DFT results

Within DFT-PBEsol, the (100) surface of SrAl4 (space group I4/mmm) (11.0 Å film) is found to have a surface energy of 0.90 J/m2.
Within DFT-PBEsol, the (010) face of InAlGa2S6 (space group Cm) (3.7 Å film) is found to have a surface energy of 0.44 J/m2.
The (110) face of Cs3BrI2 (space group P4/mmm) (12.5 Å film) was studied in RPBE (remark: doubtful: it includes the strain energy of another functional's geometry), where its surface energy equals 0.04 J/m2.
Within PET-MAD-S 1.6 (machine-learned potential), the (100) surface of Na2Au (space group I4/mcm) (7.4 Å film) is found to have a surface energy of 0.42 J/m2.
Within DFT-PBEsol, the (010) face of ordered PtIn1.5Al0.5 (space group Cmmm) (6.3 Å film) is found to have a surface energy of 1.25 J/m2.
Within SCAN, the (100) face of InGa2Sb3 (space group I-4m2) (8.9 Å film) (remark: doubtful: it includes the strain energy of another functional's geometry) is found to have a surface energy of 0.51 J/m2.
The (110) face of TiWRh2 (space group P4/mmm) (9.8 Å film) was studied in rev-vdW-DF2 (remark: doubtful: it includes the strain energy of another functional's geometry), where its surface energy equals 2.84 J/m2.
The (100) surface of Co2NiSi6 (space group I4/mmm) (3.8 Å film) was studied in DFT-PBEsol (remark: doubtful: the cell's symmetry or starting geometry may have kept it from a lower structure), where its surface energy equals 1.80 J/m2.
The (010) face of ordered NbAs0.5P0.5 (space group Pc) (4.8 Å film) was studied in PET-OMat-S+D3(BJ) (machine-learned potential), where its surface energy equals 2.28 J/m2.
The (010) face of Nb2O5 (space group Pmmn) (12.9 Å film) was studied in DFT-PBE (remark: doubtful: it includes the strain energy of another functional's geometry), where its surface energy equals 0.47 J/m2.
Within DFT-PBEsol, the (010) surface of cotunnite-type CaH2 (space group Pnma) (7.1 Å film) is found to have a surface energy of 0.74 J/m2.
The (010) surface of PbSi2Ge3 (space group Imm2) (6.1 Å film) was studied in AM05 (remark: doubtful: it includes the strain energy of another functional's geometry), where its surface energy equals 0.89 J/m2.
The (100) face of Pb3CdTe4 (space group C2/m) (21.9 Å film) was studied in PET-OMat-S (machine-learned potential), where its surface energy equals 0.30 J/m2.
Within DFT-PBEsol, the (10-10) face of ZrN (space group P63/mmc) (5.5 Å film) (remark: doubtful: it includes the strain energy of another functional's geometry) is found to have a surface energy of 2.30 J/m2.
Within MEAM (force field), the (001) face of MoPt2-type VPt2 (4.2 Å film) is found to have a surface energy of 2.92 J/m2.
The (010) face of CdSb (space group Pbca) (12.2 Å film) was studied in DFT-r2SCAN (remark: doubtful: it includes the strain energy of another functional's geometry), where its surface energy equals 0.40 J/m2.
Within WC, the (11-20) face of KCaCO3F (space group P-6m2) (7.7 Å film) (remark: doubtful: it includes the strain energy of another functional's geometry) is found to have a surface energy of 0.54 J/m2.
The (11-20) surface of Ge5SiC2 (space group P3m1) (5.4 Å film) was studied in r2SCAN+D3(BJ) (remark: doubtful: it includes the strain energy of another functional's geometry), where its surface energy equals 0.97 J/m2.
The (110) surface of rock-salt ScN (space group Fm-3m) (7.9 Å film) was studied in PET-OMAD-S (machine-learned potential), where its surface energy equals 3.01 J/m2.
Within MACE-MPA-0 (machine-learned potential), the (11-20) face of ordered In0.5Al0.5Sb (space group P3m1) (6.7 Å film) is found to have a surface energy of 0.37 J/m2.
The (11-20) face of SnGe2SeTe2 (space group P3m1) (4.1 Å film) was studied in DFT-PBE (remark: doubtful: it includes the strain energy of another functional's geometry), where its surface energy equals 0.14 J/m2.
The (010) face of PtNiGeSi (space group P21/m) (3.5 Å film) was studied in DFT-PBEsol, where its surface energy equals 1.39 J/m2.
The (010) face of SiO2 (space group Pna21) (7.1 Å film) was studied in DFT-r2SCAN, where its surface energy equals 2.16 J/m2. Experiment gives SiO2 (amorphous) a mean surface energy of 0.259 J/m² (296 K, surface enthalpy, dried precipitated silica gel, heat of solution calorimetry).
The (001) face of Ni2Cu3 (space group C2/m) (7.9 Å film) was studied in DFT-r2SCAN, where its surface energy equals 2.56 J/m2.